Computed values

Within r²SCAN, ordered Hf0.5Ti2.5In2 [P4/mmm, #123] is found to have a shear modulus G of 62.6 GPa, a tensile modulus of 156 GPa, a Poisson ratio (ν) of 0.24, a density ρ of 7.49 g/cm3, a hydrostatic bulk modulus of 101 GPa and an AU of 0.60.